Calculated properties

Calculations on beta-In₂Se₃ in R-3m with PBE+D3(BJ) yield a ρ of 6.211 g/cc, an average nearest-neighbor distance of 2.721 angstrom, a lattice parameter a of 3.979 angstrom, a length of lattice vector c of 27.29 angstrom and a ⟨dNN⟩ (In site, 6-fold coordination) of 2.807 angstrom. Measurements on it find a = 4.025, c = 28.762 Å (α (rhombohedral, R)). Measurements on In2Se3 (phase not stated) find a density of 5.7 g/cm³. Calculations on hexagonal B₂NAs in P-6m2 with rev-vdW-DF2 yield a ρ of 3.434 g/cc, an average nearest-neighbor distance of 1.765 angstrom, a lattice parameter a of 3.057 angstrom, a length of lattice vector c of 6.605 angstrom and a ⟨dNN⟩ (As site, 3-fold coordination) of 1.765 angstrom. Calculations on tetragonal NbAl in I4₁/amd with GGA-PBE yield a ρ of 5.879 g/cc, an average nearest-neighbor distance of 2.787 angstrom, a lattice parameter a of 3.941 angstrom, a length of lattice vector c of 8.722 angstrom and a ⟨dNN⟩ (Nb site, 12-fold coordination) of 2.888 angstrom. With r²SCAN, we obtain for hexagonal Sc₂LuAlO₆ in P-6m2 a ρ of 5.392 g/cc, an average nearest-neighbor distance of 2.007 angstrom, a lattice parameter a of 3.422 angstrom, a length of lattice vector c of 11.78 angstrom and a ⟨dNN⟩ (Lu site, 5-fold coordination) of 2.074 angstrom.